{"compound": "Ag2AlBO4", "space_group": "I-4", "method": "MACE-MPA-0 (machine-learned potential)", "shear modulus (Hill average) [GPa]": 40.74, "Young's modulus (Hill average) [GPa]": 111.0, "elastic constant C11 [GPa]": 202.7, "elastic constant C12 [GPa]": 97.88, "elastic constant C13 [GPa]": 113.0, "elastic constant C33 [GPa]": 156.2}
{"compound": "DyTi2In3Ga", "space_group": "Fmm2", "method": "PET-OMat-S (machine-learned potential)", "shear modulus (Hill average) [GPa]": 41.47, "Young's modulus (Hill average) [GPa]": 105.4, "highest zone-centre vibration of the computed cell [cm⁻¹]": 248.5, "energy of mixing from DyTi2Ga4 and DyTi2In4 in the I4/mmm structure [meV/atom]": 19.28, "Poisson's ratio (Hill average)": 0.271, "longitudinal speed of sound in a polycrystal [km/s]": 4.163}